Calculated properties

Formula	Space group	Case	Functional	Remark	Result
4H-SiC	P63mc	B dopant on a Si site, 4H, hex. Si site, net charge -1, 1E+20 defects/cc, excl. free-carrier scattering	r²SCAN + T-matrix and Boltzmann transport	this method missed its lab check on dopants that give free carriers; the defect's scattering is probably a little low	average inverse phonon lifetime due to defects at 2 THz 0.034 ns⁻¹; average inverse phonon lifetime due to defects at 3 THz 0.16 ns⁻¹; average inverse phonon lifetime due to defects at 4 THz 0.49 ns⁻¹; average inverse phonon lifetime due to defects at 6 THz 2.4 ns⁻¹; average inverse phonon lifetime due to defects at 8 THz 11 ns⁻¹; average inverse phonon lifetime due to defects at 12 THz 75 ns⁻¹
wurtzite GaN	-	interstitial H atom, 1×10²⁰ cm⁻³ of defects in the -1 charge state, neglecting phonon-carrier scattering	r²SCAN + T-matrix and Boltzmann transport	this method missed its lab check on dopants that give free carriers; the defect's scattering is probably a little low	average inverse phonon lifetime due to defects at 1 THz 0.062 ns⁻¹; average inverse phonon lifetime due to defects at 1.5 THz 0.31 ns⁻¹; average inverse phonon lifetime due to defects at 2 THz 1.0 ns⁻¹; average inverse phonon lifetime due to defects at 3 THz 7.3 ns⁻¹; average inverse phonon lifetime due to defects at 4 THz 56 ns⁻¹; average inverse phonon lifetime due to defects at 6 THz 29 ns⁻¹